RPBE predicts that the (20-1) surface of Pd5Te2 in C2/m has an adsorption energy of H by RPBE of -0.22 eV, an adsorption energy of S by RPBE of -0.603 eV and an adsorption energy of H less that of S by RPBE of 0.38 eV.